Simulation summary

AlV3O9 (space group C2/c) was studied in HSE06, where its calculated band-gap energy equals 3.89 eV.

Y5BSe4 (space group I4/m) was studied in r²SCAN+rVV10, where its V/N equals 23.0 Å³ per atom.

Ba3SrNb2O9 (space group P6_3/m) was studied in HSE06, where its calculated band-gap energy equals 5.18 eV.

Within QSGW with the vertex, ScSe2 (space group C2/m) is found to have a fundamental gap from vertex-corrected quasiparticle self-consistent GW of 1.41 eV and a minimum direct band gap from QSGW with vertex corrections of 2.13 eV.

YSc2Sb (space group Cmcm) was studied in PBEsol, where its heat of formation equals -0.69 eV/atom.

Y2ZnS4(0 0 1) (space group Pnma) was studied in r2SCAN, where its surface energy equals 0.73 J/m^2.

Within r²SCAN+rVV10, Ag2In2SeS3 (space group C2) is found to have a formation energy of the most stable exchange antisite pair of 1.13 eV.

GdTeI (space group Pmmn) was studied in r²SCAN+rVV10, where its V/N equals 38.9 Å³ per atom.

Within r2SCAN, the (012) surface of SrPbO3 (space group P-1) is found to have a surface energy of 0.69 J/m^2.

Ni5CuSi3(10-12) (space group P6_3/mcm) (spin-paired calculation) was studied in r2SCAN, where its surface energy equals 1.85 J/m^2.

Within HSE06, Cd(C4H3O2N2)Cl·H2O (space group P2_1/c) is found to have a calculated minimum direct band gap of 4.99 eV and a calculated energy gap including spin-orbit interaction of 4.99 eV.

Within r²SCAN+rVV10, Sr8P5F(1 3 0) (space group I-4) (remark: perhaps lowered by a distortion) is found to have a surface energy of 0.73 J/m^2.

Within RPBE, Ba2As(0001) (space group P-3m1) is found to have a H adsorption energy (RPBE) of -0.52 eV, an E_ads of CH3 (RPBE) of 0.29 eV and an E_ads(H) − E_ads(CH3) (RPBE) of -0.81 eV.

Within a learned potential (on structures that it relaxed and DFT didn't), Mo3Si4 (space group I4/mmm) (ion: Si, by: vacancy, directions: 1) is found to have a MLIP migration energy for vacancy-mediated Si diffusion along the most favorable pathway of 0.82 eV.

Within r2SCAN, RuRh (space group P-3m1) is found to have a B0 of 306 GPa.

Within HSE06, CaB6O10 (space group P21/c) is found to have a calculated band-gap energy of 7.69 eV.